Simulation summary

Hf4 N4 O1 (#87) | MACE-MPA-0 (machine-learned potential) | bulk elastic modulus: 200 GPa
ilmenite-type magnesium metagermanate, substitutional ruthenium on the germanium site (Ru_Ge), doped with 25% ruthenium | HSE06 hybrid DFT | cell length a: 4.993 Å | c lattice constant: 13.76 Å | ⟨d⟩ from the doped site to its 6 NNs: 1.980 Å | volumetric strain based on volume per atom: 2.439 %
La2Zr2O7 (Fd-3m), P substituting for O (next to 4 La), 1 in 28 | r2SCAN meta-GGA | total spin magnetic moment of the cell: 1 Bohr magnetons | highest spin moment of any atom: 0.334 Bohr magnetons
Al3 Ca2 Ir2 (#12), (100) face, film 9.4 angstroms in thickness | HSE06 hybrid DFT | calculated electronic band gap: 0.00 eV
Sn1 Te5 (#10), (100) face, film 11.0 angstroms in thickness | DFT (PBEsol) | calculated electronic band gap: 0.00 eV
N1 Zn1 Zr2 (#63), (001) face, film 4.4 angstroms in thickness | r2SCAN+SOC | WF: 3.27 eV
ordered Zr0.6Ti0.4N (#139), neutral zirconium monovacancy (V_Zr) (site 1 of 2), relative to the pure elements, supercell of 50 atoms | r2SCAN meta-GGA (remark: doubtful) | formation energy E_f: 2.96 eV
Au1 Ba1 Sn1, (11-20)-oriented slab, thickness ≈ 12 Å | HSE06 hybrid DFT | calculated electronic band gap: 0.00 eV